compound  symmetry  system  functional  calculated band gap [eV]  measured
rock-salt lead telluride  -  uniaxial [001] strain of +2%, laterally clamped  HSE06@PBE  1.17  unstrained PbTe (rock-salt, Fm-3m): band gap = 0.3 eV
InNNi3  Pm-3m, #221  -  HSE  0.00  -
CaFe2P2  I4/mmm  on the lattice of BaFe2P2  GGA-PBE  0.00  -
IrPdSi  P-62m, #189  -  DFT-LDA  0.00  -
HfTi3AlN3  P-3m1  -0.5% uniaxial strain along [0001]  GGA-PBEsol  0.00  -
HfZrO4 (HZO)  Pc, #7  -  HSE06@PBE  5.77  -
AsGa2P  P3m1, #156  -  PBE0@PBE  2.29  GaP0.5As0.5 (alloy, F-43m): band gap = 2.05 eV
MoO6W  Pm, #6  ε_biax = +2% in the (001) plane  PBE0@PBE  3.96  -
α-quartz silica  -  -  HSEsol  7.63  band gap = 8.9 eV (α-quartz)
MoSi6W2  C222, #21  +1.5% [001]/[010] shear strain  PW91  0.00  -
Pt4S7Se  -  isolated sheet, under an in-plane biaxial strain of +2%  GGA-PBEsol  1.54  -
CdS2Sn  P4/mmm, #123  -  vdW-DF-C09  0.00  -